Simulation summary

HLE16 run on barium molybdate (0 0 1) surface in P21/m, film 14.9 angstroms in thickness finished: VBM depth below vacuum = 7.1 eV
PBEsol+SOC run on AgCr4AlS8 in F-43m, neutral silver self-interstitial (Ag_i), supercell of 28 atoms (remark: not the ground state; doubtful: the moment doesn't fit the electron count, so bands are partly filled on this k-mesh) finished: net magnetic moment of the simulation cell (spin only) = 24.43 μ_B, maximum site-projected spin moment = 3.002 μ_B, highest atom-resolved orbital moment mL in absolute value = 0.023 μ_B
hybrid DFT (HSE06) run on Y5Ir3 in Cc, Lu substituting for Y (5-fold site), 1 in 20 finished: average DOS within approximately ±0.4 eV of the Fermi level = 0.542 states/eV per atom
DFT-PBEsol run on SrScP in P4/nmm, (100) surface, 22.9 Å film finished: surface energy γ = 0.9 J m-2